Sr3MnGe2O9 (P-3m1)
functional: HSE06
theoretical band gap: 2.1 eV

KTeF5 (P4/nmm)
functional: r2SCAN
bulk modulus: 15 GPa

Ni3Pt7Si (Cmcm)
functional: r2SCAN
theoretical band gap: 0.0 eV

Zr6RuSn2 (P-62m)
functional: r2SCAN
net moment: 0.0 μB/atom

Mo3CH3 (P3m1)
functional: r2SCAN
energy of formation: 0.0 eV/atom

K3TlSnS4 (P-43n)
functional: r2SCAN+rVV10
density: 3.49 g/cm³
energy above competing phases: 22 meV/atom
cohesive energy: 3.37 eV/atom

BaTi3Sb4 (Fmmm)
functional: r2SCAN+rVV10
shear modulus: 38 GPa
Young's modulus: 94 GPa

Ti4Sb2S11 (P-1)
functional: r2SCAN+rVV10
bulk modulus: 27 GPa

ZnBeTe2 (P-4m2)
functional: r2SCAN+rVV10
net moment: 0.0 μB/atom

Ni2RhSi6 (Immm), H(i)
functional: r2SCAN
binding energy of one added H atom: -1.58 eV
volume that one added H atom takes up: 3.4 Å³
change of the cell's net moment with one H atom added: 0.00 μB

Ti4Ge2C3 (R-3m)
functional: r2SCAN
net moment: 0.0 μB/atom

BaY3Pt4 (Pmmn)
functional: PBEsol
net moment: 0.0 μB/atom